DFT results

DFT-LDA predicts that hcp gold [No. 194] (ε_[11-20] = +1%, uniaxial) (remark: doubtful: the k-mesh, or the interpolation on it, may be too coarse) has a strain-induced change in total energy of 0.700 meV per atom and an axial stress under uniaxial loading (tensile positive) of 1.369 GPa.

hybrid DFT (HSE06) gives Ca3Ag2Al [P4/mmm] an atomic volume of 26.2 Å³ per atom.

hybrid DFT (HSE06) gives La3InO [P4/mmm] (remark: without LO-TO splitting) a highest phonon wavenumber at q = 0 (without LO–TO splitting) of 318 cm^-1.

BEEF-vdW gives monoclinic InAlS3 [No. 12] an atomic volume of 25.3 Å³ per atom.

DFT (PBEsol) gives monoclinic TaB3 [No. 12] (remark: without LO-TO splitting) a highest phonon wavenumber at q = 0 (without LO–TO splitting) of 945 cm^-1.

hybrid DFT (HSE06) predicts that tetragonal AgAl5 [No. 123] has a theoretical energy gap of 0.00 eV.

hybrid DFT (HSE06) gives Al2SiTe [I-42d] (+2.25% shear strain between [001] and [100]) a theoretical smallest valence-to-conduction band gap at the same k-point of 1.552 eV, a strain-induced change in total energy of 1.709 meV per atom and a shear component of the stress tensor of 0.924 GPa.

SevenNet-l3i5 (machine-learned potential) gives tetragonal Cs2KOI [No. 123] a shear modulus (VRH average) of 8.98 GPa, a Young's modulus (Voigt–Reuss–Hill average) of 22.99 GPa, a c11 of 30.40 GPa, a c12 of 9.68 GPa, a c13 of 11.26 GPa and a c33 of 31.98 GPa.

DFT (r2SCAN) gives hexagonal ordered Si0.5Sn0.5 [No. 187] (at a pressure of 1.5 GPa) an atomic volume of 26.5 Å³ per atom.

hybrid DFT (HSE06) predicts that tetragonal AgCuCdSnSe4 [No. 82] has a theoretical smallest valence-to-conduction band gap at the same k-point of 0.593 eV.

HSE03 gives tetragonal TaCo2B2 [No. 139] ((110) biaxial strain, ε = -1.5%) a lowest zone-center optical phonon frequency (negative if imaginary) of 157.4 cm^-1.

hybrid DFT (HSE06) gives trigonal ordered In0.5Al1.5NAs [No. 156] a N(E) within ~0.2 eV of EF of 0.037 states/eV per atom, a shear modulus (VRH average) of 44.62 GPa, a Young's modulus (Voigt–Reuss–Hill average) of 117.1 GPa, a c11 of 155.9 GPa, a c12 of 79.55 GPa and a c13 of 64.39 GPa.

DFT-LDA gives tetragonal LiCuGa2Se4 [No. 82] (remark: doubtful: it includes the strain energy of another functional's geometry) a heat of formation of -0.66 eV per atom.

DFT (r2SCAN) predicts that monoclinic Na2YScSeS3 [No. 6] has a relative permittivity εr (electronic contribution, averaged over directions) of 5.294 and a n∞ (orientational average) of 2.301.

DFT (PBEsol) gives HfRhPtZn [I-4m2] a c13 of 177.9 GPa, a c33 of 286.3 GPa, a c44 of 96.69 GPa, a direction-averaged ωp of 5.280 eV, a bare in-plane plasma frequency ωp,ab of 2.971 eV and a ħω_p,c of 8.123 eV.

DFT (r2SCAN) predicts that trigonal In2Al2N3P [No. 156] has a lattice constant a of 3.425 Å, a lattice parameter c of 11.68 Å, a mass density of 4.992 g/cc and an average nearest-neighbor distance of 2.034 Å.